HSE06+D3 run on Sn4TeS7 [P3m1, trigonal], two-dimensional crystal, 1-layer-thick film finished: calculated min. direct gap = 1.617 eV
r2SCAN meta-GGA run on calcium phosphide (CaP4) [P2_1/c, monoclinic], (0 1 0) slab, t_film = 7.7 Å finished: calculated min. direct gap = 0.973 eV
HSE06+D3(BJ) run on Sb2S2Te [R3m, rhombohedral] finished: calculated min. direct gap = 1.032 eV
HISS run on orthorhombic Cu2CdGeSe4(0 1 0), t_film = 13.7 Å finished: calculated min. direct gap = 1.334 eV; vs observed: bulk Cu2CdGeSe4 (orthorhombic, Pmn21): band gap = 1.2 eV
HSE06 hybrid DFT run on Cd5S3Te2(1 0 0) [Imm2, orthorhombic], t_film = 4.3 Å finished: calculated min. direct gap = 2.967 eV
optB88-vdW run on Cu2HgGeS3Te [Cm] (remark: doubtful: the gap is so narrow that the bands may be crossed or inverted) finished: calculated min. direct gap = 0.021 eV
HSE06 hybrid DFT run on CaZnSbH [R3m], (11-20) surface, 4.3 Å film finished: calculated min. direct gap = 2.437 eV
DFT (PBEsol) run on NaAgN2O4 [Fdd2] finished: calculated min. direct gap = 2.127 eV
r2SCAN meta-GGA run on In2Al2N3P(11-20) [P3m1, trigonal], t_film = 5.1 Å finished: calculated min. direct gap = 1.140 eV
HSE06 hybrid DFT run on rubidium carbide (RbC) [Pnma, orthorhombic], (0 1 0) slab, t_film = 9.4 Å finished: calculated min. direct gap = 3.062 eV
HSEsol run on indium gallium selenide (InGaSe3) [Cmc2_1, orthorhombic] finished: calculated min. direct gap = 1.831 eV, mh* (harmonic average over directions) = 0.582 mₑ
HISS run on gallium aluminum phosphide (Ga3Al2P5) [Imm2, orthorhombic], (1 0 0) slab, t_film = 5.8 Å finished: calculated min. direct gap = 1.645 eV
HSE06 hybrid DFT run on Ba-Mg-Bi compound Ba2MgBi2 [Cmc2_1, orthorhombic] finished: calculated min. direct gap = 0.913 eV
HSE06 hybrid DFT run on KHSe3 [P-1], (001) surface, 18.9 Å film finished: calculated min. direct gap = 1.867 eV
r2SCAN meta-GGA run on barium zinc oxide (BaZnO2) [Pna2_1, orthorhombic], (0 1 0) slab, t_film = 3.7 Å finished: calculated min. direct gap = 2.565 eV
HSE06 hybrid DFT run on Mg-Ti-Ir-Al compound MgTiIrAl [F-43m, cubic], (1 1 0) slab, t_film = 4.4 Å finished: calculated min. direct gap = 0.543 eV
HSE06 hybrid DFT run on ZrSSe [Pnma, orthorhombic] finished: calculated min. direct gap = 1.577 eV
HSE06 hybrid DFT run on rubidium lithium aluminum hydride (Rb2LiAlH6) [Fm-3m, cubic], (1 1 0) slab, t_film = 5.6 Å finished: calculated min. direct gap = 3.292 eV
HSE06 hybrid DFT run on cesium potassium bromide (CsK2Br3) [Immm, orthorhombic], (0 1 0) slab, t_film = 13.7 Å finished: calculated min. direct gap = 5.368 eV
HSE06 hybrid DFT run on half-Heusler ScNiBi(1 1 0), t_film = 8.7 Å finished: calculated min. direct gap = 0.409 eV
HSE06 hybrid DFT run on CaAgF3 [R3c], (11-20) surface, 11.9 Å film finished: calculated min. direct gap = 4.192 eV
HSE12 run on potassium thallium bromide (K2TlBr3) [Immm, orthorhombic], (0 0 1) slab, t_film = 20.9 Å finished: calculated min. direct gap = 4.787 eV
rVV10 run on LaAt3 [Cmcm, orthorhombic], two-dimensional crystal, 1-layer-thick film finished: calculated min. direct gap = 1.733 eV
N12-SX run on InAl2NAs2 [P3m1], (11-20) surface, 9.6 Å film finished: calculated min. direct gap = 1.388 eV